Computed values

| Crystal | Symmetry | Case | Method | Remark | Result |
|---|---|---|---|---|---|
| PtSTe | P3m1 | (11-20) surface plane, slab thickness = 5.8 Å | PBE+rVV10L | doubtful: it includes the strain energy of another functional's geometry | surface energy 0.93 J m-2 |
| WSiC2 | P63mc | (11-20) surface plane, slab thickness = 6.2 Å | DFT-PBEsol | - | E_vac − E_CBM 4.79 eV |
| Ti3CN2 | P-3m1 | (10-10) surface plane, slab thickness = 10.4 Å | DFT-PBE | - | vacuum work function 3.77 eV |
| W2Se3S | Cm | - | rev-vdW-DF2 | - | volume per atom 20.1 Å³/atom |